First-principles data

With LDA (VWN), we obtain for CsRbHfCl<sub>6</sub> (F-43m) (remark: doubtful: it includes the strain energy of another functional's geometry) a mixing energy relative to Rb<sub>2</sub>HfCl<sub>6</sub> and Cs<sub>2</sub>HfCl<sub>6</sub> in the R-3 structure of 2.297 meV/atom. Calculations on NbVMoO<sub>8</sub> (Cm) with LDA (remark: doubtful: it includes the strain energy of another functional's geometry) yield an enthalpy of formation of -2.54 eV per atom. Calculations on BaSnF₄ (Amm2, orthorhombic) with PBEsol yield a polycrystalline transverse sound velocity of 1.892 km/s and a Debye temperature from elastic constants of 238.0 K. Calculations on MoRuAu (I4mm) with LAK yield a volume per atom of 16.5 Å^3/atom. Calculations on W<sub>2</sub>RuAl<sub>3</sub> (P6<sub>3</sub>/mmc) with PBEsol yield a frequency of the lowest Γ-point optical mode (negative values denote imaginary frequencies) of 106.7 1/cm, a basal-plane ρ<sub>e</sub>-ph at 300 K of 47.21 micro-ohm cm, a ρ<sub>c</sub> (phonon-limited, 300 K) of 26.06 micro-ohm cm, a total EPC strength λ of 0.302 and an electronic mean free path ℓ at 300 K of 5.221 nm. With PBEsol, we obtain for TaCu<sub>3</sub> (P4/mmm) a basal-plane ρ<sub>e</sub>-ph at 300 K of 13.85 micro-ohm cm, a ρ<sub>c</sub> (phonon-limited, 300 K) of 36.27 micro-ohm cm, a total EPC strength λ of 0.557 and an electronic mean free path ℓ at 300 K of 5.081 nm. Calculations on Ga<sub>4</sub>PSb<sub>3</sub> (Cm) (biaxially strained by -1.6% in the (001) plane) with r2SCAN+SOC yield a density of states N(E) averaged over approximately E<sub>F</sub> ± 0.2 eV of 0.017 states/eV per atom. With LDA, we obtain for Rb<sub>2</sub>Ag<sub>2</sub>SeTe (P-6m2) an enthalpy of formation of -0.65 eV per atom. Calculations on Mg₃SSeTe (Cm, No. 8) with r2SCAN yield a low-frequency dielectric constant of 7.0. With r2SCAN+rVV10, we obtain for Nb4Rh4SbP3 (P-43m) a density of states N(E) averaged over approximately E<sub>F</sub> ± 0.4 eV of 0.819 states/eV per atom. Calculations on Cs2Sr2PBi (P4mm) (+3% biaxial strain in the (100) plane) with PBEsol (remark: doubtful) yield a relative permittivity ε<sub>r</sub> (electronic contribution, averaged over directions) of 6.699 and a mean long-wavelength refractive index of 2.588. Calculations on Ni<sub>6</sub>In<sub>2</sub>C (Fm-3m) with PET-OMat-S (machine-learned potential) yield a single-crystal elastic constant C11 of 137.9 GPa, a single-crystal elastic constant C12 of 149.7 GPa and a single-crystal elastic constant C44 of 70.07 GPa. With optB88-vdW, we obtain for GeTeH<sub>2</sub> (Cm) a volume per atom of 25.2 Å^3/atom. Calculations on GeSi<sub>4</sub> (I-4m2) (external pressure of 0.5 GPa) with DD-PBE0 yield a calculated E<sub>gap</sub> of 0.90 eV. When Si0.8Ge0.2 (alloy, amorphous) is measured, the optical gap is 1.62 eV (film, hydrogenated (a-Si1-xGex:H), glow discharge). With HSE12, we obtain for Mg3Cu2In (P4/mmm) (+1.5% biaxial strain in the (001) plane) a calculated E<sub>gap</sub> of 0.00 eV. With LDA, we obtain for MoWO<sub>4</sub> (P-42<sub>1</sub>m) a density of states N(E) averaged over approximately E<sub>F</sub> ± 0.4 eV of 0.267 states/eV per atom.